Computed values

Crystal; Symmetry; System; Method; Calculated bandgap [eV]; experiment
2H-WS₂; -; -; GW (G0W0@PBE); 1.40; band gap 1.3 eV (single crystal, p-type)
tetragonal HfO₂; -; -; HSE06@PBE; 6.33; HfO2 (phase not stated): band gap 6.0 eV (gate oxide)
trigonal MgZnO₂; P3m1; (0001)-plane biaxial strain: +3%; revPBE; 1.81; Mg0.5Zn0.5O (alloy): band gap 4.5 eV (film, metastable solid solution)
Sr2LaRuO6; R-3; +1.5% biaxial strain in the (11-20) plane; PBE0@PBE; 3.05; -
hexagonal HgZnS₂; P6₃mc; -; HSE06@PBE; 1.44; -
trigonal InGaAlP₃; P3m1; [11̄00]–[0001] shear strain: +3.6%; LDA; 0.98; -
HfZrS₄; -; nanosheet; PBE0@PBE; 2.91; -
monoclinic Ge₂CO₆; C2; in the Si₂CO₆ lattice; PBE+rVV10L; 3.79; -
monoclinic CdHg₂Te₃; Cm; -; PBEsol+D3; 0.00; -
cubic Rh₂Bi; Fm3̄m; -; vdW-DF-cx; 0.00; -
rhombohedral AlIn₃NSb₃; R3m; (0001)-plane biaxial strain: +1.2%; PBEsol; 0.00; -
monoclinic CuGaAsCl; Cc; uniaxial strain ∥ [010]: +1.5%, transverse dimensions constant; PBE; 0.24; -